Calculated properties

Task: estimate the RPBE//r2SCAN+rVV10 result for the reaction O(surface) + 1/2 S2(g) → S(surface) + 1/2 O2(g) on initially bare tetragonal SrTiO3(001), TiO2-ended, after replacing 7.4 O per nm² by S (1.21 nm² cell) (remark: not checked against measurements; a rebuilt layer, which a real surface needn't reach).
Answer: mean reaction energy (from zero up to this coverage) 1.65 eV

Task: estimate the RPBE//r2SCAN+rVV10 result for the reaction 1/2 I2(g) → I(surface) on Rh(111) surface carrying 4.0 adsorbed iodine atoms per nm², with no termination before adsorption (surface unit cell of 0.75 nm²) (remark: r2SCAN+rVV10 missed its lab check; r2SCAN+rVV10's magnetism here may be an artefact).
Answer: mean reaction energy (from zero up to this coverage) -1.54 eV and mean reaction energy (from 1.3 per nm² up to this coverage) -1.50 eV

Q: What does r2SCAN+rVV10 give for the reaction Br(g) → Br(surface) on initially bare InP(110), after adsorbing 2.7 Br per nm² (1.47 nm² cell) (remark: this method missed its lab check on metals; a rebuilt layer, which a real surface needn't reach)?
A: The mean reaction energy (from zero up to this coverage) is -2.99 eV.

Task: estimate the rev-vdW-DF2//r2SCAN+rVV10 result for the reaction OH(surface) + HF(g) → F(surface) + H2O(g) on F-exchanged OH,H-co-terminated Ge(100)-(2×1) (one OH and one H per dimer, every OH on the same side of the row) with 1.6 OH per nm² converted to F (surface unit cell of 1.28 nm²) (remark: r2SCAN+rVV10 missed its lab check on metals).
Answer: mean reaction energy (from zero up to this coverage) -0.27 eV and mean reaction energy (from 0.8 per nm² up to this coverage) -0.26 eV

Task: estimate the r2SCAN+rVV10 result for the reaction O(surface) + 2 HF(g) → 2 F(surface) + H2O(g) on initially pristine α-quartz SiO2(0001) siloxane surface in which 3.5 oxygen atoms per nm² have each been exchanged for 2 F (surface unit cell of 1.44 nm²) (remark: not checked against measurements; a rebuilt layer, which a real surface needn't reach).
Answer: mean reaction energy (from 2.8 per nm² up to this coverage) -1.66 eV

Q: What does r2SCAN+rVV10 give for the reaction H2S(g) → S(surface) + H2(g) on Nb(110) surface carrying 13.0 adsorbed sulfur atoms per nm², with no termination before adsorption (surface unit cell of 0.92 nm²) (remark: this method missed its lab check; a rebuilt layer, which a real surface needn't reach)?
A: The mean reaction energy (from zero up to this coverage) is -2.73 eV.

Task: estimate the rev-vdW-DF2//r2SCAN+rVV10 result for the reaction HCl(g) → Cl(surface) + 1/2 H2(g) on reconstructed, initially clean β-Si3N4(0001) surface with 12.0 adsorbed Cl atoms per nm² (surface unit cell of 1.50 nm²) (remark: not checked against measurements; a rebuilt layer, which a real surface needn't reach; its edge-sharing tetrahedra may be unusually reactive).
Answer: mean reaction energy (from zero up to this coverage) -0.57 eV

Task: estimate the RPBE//r2SCAN+rVV10 result for the reaction HF(g) → F(surface) + 1/2 H2(g) on cubic-phase TaN (100) surface, bare before adsorption, with 2.6 × 10¹⁴ F atoms/cm² adsorbed (surface unit cell of 0.77 nm²) (remark: not checked against measurements; the starting surface has a lower form).
Answer: mean reaction energy (from zero up to this coverage) -1.62 eV

Q: What does rev-vdW-DF2//r2SCAN+rVV10 give for the reaction HF(g) → HF(surface, split or whole) on initially bare hexagonal La2O3(0001), after adsorbing 11.6 HF per nm² (1.20 nm² cell) (remark: not checked against measurements; a rebuilt layer, which a real surface needn't reach)?
A: The mean reaction energy (from zero up to this coverage) is -2.04 eV and the mean reaction energy (from 7.5 per nm² up to this coverage) is -1.41 eV.

Q: What does RPBE//r2SCAN+rVV10 give for the reaction HF(g) → F(surface) + 1/2 H2(g) on Ag(100) surface carrying 9.0 adsorbed fluorine atoms per nm², with no termination before adsorption (surface unit cell of 1.33 nm²) (remark: r2SCAN+rVV10 missed its lab check)?
A: The mean reaction energy (from zero up to this coverage) is 0.63 eV.

Task: estimate the HSE06//r2SCAN+rVV10 result for the reaction 1/2 O2(g) → O(surface) on initially bare 4H-SiC(11-20), after adsorbing 14.9 O per nm² (1.07 nm² cell) (remark: r2SCAN+rVV10 missed its lab check on metals; a lower structure may exist; a rebuilt layer, which a real surface needn't reach).
Answer: mean reaction energy (from zero up to this coverage) -3.80 eV and mean reaction energy (from 7.5 per nm² up to this coverage) -3.33 eV

Task: estimate the r2SCAN+rVV10 result for the reaction Br(surface) + HF(g) → F(surface) + HBr(g) on Si(100)-(2×1):Br (one Br on each dimer atom) with 0.8 Br per nm² replaced by F (surface unit cell of 1.18 nm²) (remark: this method missed its lab check on metals).
Answer: mean reaction energy (from zero up to this coverage) -0.17 eV

Q: What does RPBE//r2SCAN+rVV10 give for the reaction H2O(g) → O(surface) + H2(g) on Au(111) surface carrying 1.1 adsorbed oxygen atoms per nm², with no termination before adsorption (surface unit cell of 0.87 nm²) (remark: r2SCAN+rVV10 missed its lab check)?
A: The mean reaction energy (from zero up to this coverage) is 2.76 eV.

Task: estimate the RPBE//r2SCAN+rVV10 result for the reaction O(surface) + 1/2 S2(g) → S(surface) + 1/2 O2(g) on initially bare (001)-oriented monoclinic WO3 with 0.9 × 10¹⁴ S atoms/cm² incorporated in place of O (surface unit cell of 1.08 nm²) (remark: not checked against measurements).
Answer: mean reaction energy (from zero up to this coverage) 1.80 eV

Q: What does RPA@PBEsol//r2SCAN+rVV10 give for the reaction HF(g) → HF(surface, split or whole) on GaN(0001) with 75% of the surface Ga atoms terminated by NH2 and 25% by NH3, after adsorption of 3.8 HF/nm² (surface unit cell of 1.05 nm²) (remark: not checked against measurements; the polar slab has an unscreened field)?
A: The mean reaction energy (from zero up to this coverage) is -1.33 eV.

Q: What does r2SCAN+rVV10 give for the reaction F(g) → F(surface) on Ru(10-10) surface carrying 26.2 adsorbed fluorine atoms per nm², with no termination before adsorption (surface unit cell of 0.92 nm²) (remark: this method missed its lab check; a rebuilt layer, which a real surface needn't reach; its electronic state is in doubt; r2SCAN+rVV10's magnetism here may be an artefact)?
A: The mean reaction energy (from zero up to this coverage) is -3.56 eV.

Q: What does RPBE//r2SCAN+rVV10 give for the reaction O(surface) + 2 HF(g) → 2 F(surface) + H2O(g) on α-Al2O3(1-102) (initially bare) after replacement of 8.2 O/nm² with 2 F per O (surface unit cell of 1.22 nm²) (remark: not checked against measurements; a rebuilt layer, which a real surface needn't reach)?
A: The mean reaction energy (from zero up to this coverage) is -1.80 eV and the mean reaction energy (from 6.6 per nm² up to this coverage) is -1.74 eV.

Q: What does r2SCAN+rVV10 give for the reaction O(surface) + 2 HF(g) → 2 F(surface) + H2O(g) on fluorinated m-ZrO2(001) [7.5 bridging F nm⁻², 0.9 O nm⁻² → 2 F each] (surface unit cell of 1.07 nm²) (remark: not checked against measurements; a rebuilt layer, which a real surface needn't reach)?
A: The mean reaction energy (from zero up to this coverage) is -1.88 eV.

Task: estimate the rev-vdW-DF2//r2SCAN+rVV10 result for the reaction O(surface) + 2 HF(g) → 2 F(surface) + H2O(g) on fluorinated anatase TiO2(001), with 4.7 terminal F per nm², after replacing 2.3 O per nm² by 2 F each (1.28 nm² cell) (remark: not checked against measurements; a rebuilt layer, which a real surface needn't reach).
Answer: mean reaction energy (from zero up to this coverage) -1.24 eV and mean reaction energy (from 1.6 per nm² up to this coverage) -1.22 eV

Q: What does RPBE//r2SCAN+rVV10 give for the reaction HCl(g) → Cl(surface) + 1/2 H2(g) on Cl-covered ZrN(100) at a coverage of 14.3 Cl atoms/nm², starting from the clean surface (surface unit cell of 0.84 nm²) (remark: not checked against measurements; a rebuilt layer, which a real surface needn't reach; its electronic state is in doubt; the slab may be too thin; this coverage is unstable against its neighbours, or a lower structure was missed)?
A: The mean reaction energy (from zero up to this coverage) is -0.98 eV.

Q: What does rev-vdW-DF2//r2SCAN+rVV10 give for the reaction Cl(g) → Cl(surface) on Ta(110) surface carrying 3.3 adsorbed chlorine atoms per nm², with no termination before adsorption (surface unit cell of 0.92 nm²) (remark: r2SCAN+rVV10 missed its lab check)?
A: The mean reaction energy (from zero up to this coverage) is -4.83 eV.

Task: estimate the rev-vdW-DF2//r2SCAN+rVV10 result for the reaction O(surface) + Br2(g) → 2 Br(surface) + 1/2 O2(g) on initially clean rutile GeO2(110) with 3.7 O atoms per nm² each replaced by 2 Br atoms (surface unit cell of 1.07 nm²) (remark: not checked against measurements; a rebuilt layer, which a real surface needn't reach; sensitive to the slab's thickness; this coverage is unstable against its neighbours, or a lower structure was missed).
Answer: mean reaction energy (from zero up to this coverage) 0.90 eV

Q: What does HSE06//r2SCAN+rVV10 give for the reaction HCl(g) → HCl(surface, split or whole) on OH-bearing a-InGaZnO4 + 6.9 HCl(ads)/nm² in a rearranged geometry (surface unit cell of 1.16 nm²) (remark: not checked against measurements; a rebuilt layer, which a real surface needn't reach; one patch of a glass that a learned potential made)?
A: The mean reaction energy (from zero up to this coverage) is -1.24 eV and the mean reaction energy (from 5.2 per nm² up to this coverage) is -0.95 eV.

Q: What does r2SCAN+rVV10 give for the reaction 1/2 F2(g) → F(surface) on F-covered AlN(10-10) at a coverage of 6.5 F atoms/nm², starting from the clean surface (surface unit cell of 0.93 nm²) (remark: not checked against measurements; a rebuilt layer, which a real surface needn't reach)?
A: The mean reaction energy (from 4.3 per nm² up to this coverage) is -5.42 eV.

Task: estimate the r2SCAN+rVV10 result for the reaction HBr(g) → Br(surface) + 1/2 H2(g) on clean CoSi2(111) (Si-Co-Si trilayer at the surface) after uptake of 3.6 Br/nm² (surface unit cell of 1.10 nm²) (remark: not checked against measurements).
Answer: mean reaction energy (from zero up to this coverage) -1.38 eV

Task: estimate the HSE06//r2SCAN+rVV10 result for the reaction H2O(g) → O(surface) + H2(g) on O-covered diamond(100) at 7.9 O atoms/nm², starting from the clean (2×1) symmetric-dimer surface (surface unit cell of 1.01 nm²) (remark: r2SCAN+rVV10 missed its lab check on metals; a rebuilt layer, which a real surface needn't reach; r2SCAN+rVV10's magnetism here may be an artefact).
Answer: mean reaction energy (from zero up to this coverage) -0.19 eV

Q: What does r2SCAN+rVV10 give for the reaction Br(g) → Br(surface) on Ir(100) surface carrying 13.6 adsorbed bromine atoms per nm², with no termination before adsorption (surface unit cell of 1.18 nm²) (remark: this method missed its lab check; a rebuilt layer, which a real surface needn't reach)?
A: The mean reaction energy (from zero up to this coverage) is -2.52 eV.